Calculated properties

HISS gives the (100) surface of Ti5WZn2 (I4/mmm) (11.3 Å film) an E_vac − EF of 4.42 eV. r2SCAN meta-GGA predicts that the ordered GaP0.4Sb0.6 (100) surface (Imm2, orthorhombic) (8.3 Å thick film) has an ionization energy of 5.07 eV. HSE06 hybrid DFT predicts that CoNi2Se4 (C2/m) (remark: doubtful: it includes the strain energy of another functional's geometry) has a formation energy of -0.27 eV/atom. HSE06 hybrid DFT predicts that an In substitutional on Ge (site 1 of 3) in lanthanum copper manganese germanide (La2Cu3MnGe4) (C222, orthorhombic) (1-in-12 replacement) (remark: doubtful) has a net spin magnetisation per cell of 12.83 μ_B. PBEsol+D3(BJ) gives a Be substitutional on Sb in rhombohedral Sb2Te3 (1-in-14 replacement) (remark: doubtful: it includes the strain energy of another functional's geometry) a substitutional energy of 0.75 eV. r2SCAN meta-GGA predicts that a neutral Al-on-vanadium antisite (3-fold site) in vanadium aluminum carbide (V3AlC2) (P6_3/mmc, hexagonal) (periodic cell with 48 atoms) has a DOS within ~0.4 eV of EF of 0.466 states/eV per atom. DFT (PBEsol) predicts that Cd substituting for Al (site 2 of 3) in Al3B2P5 (R3m) (1 in 9) has a substitutional energy of 1.88 eV. rVV10 gives a neutral W-on-Te antisite (next to 2 Mo and 1 W) in ordered W0.25Mo0.75Se1.5Te0.5 (Pm, monoclinic) (24-atom supercell, referenced to the pure elements) an E_f of 4.53 eV. DFT (PBEsol) gives the (101) face of samarium cobalt germanide (SmCo2Ge2) (I4/mmm, tetragonal) (7.3 Å thick film) an average nearest-neighbour interatomic distance of 2.351 angstrom, a film thickness measured between the outermost atomic centers of 6.473 angstrom and a shortest interatomic contact of 2.182 angstrom. PET-OMat-S (machine-learned potential) gives GaAlPtSrSi (C2, monoclinic) an alloy formation enthalpy from the I4mm parent compounds SrPtAl2Si and SrPtGa2Si of 5.470 meV atom⁻¹. r2SCAN meta-GGA predicts that a S substitutional on O (site 3 of 3) in tungsten oxide (WO3) (P2_12_12_1, orthorhombic) (1-in-24 replacement) has a substitutional energy of 3.68 eV. HSE12s predicts that a neutral interstitial H atom in strontium calcium lead telluride (SrCa2PbTe4) (P2/m, monoclinic) (periodic cell with 32 atoms) (remark: doubtful) has a theoretical maximum gap around the Fermi energy of 0.975 eV.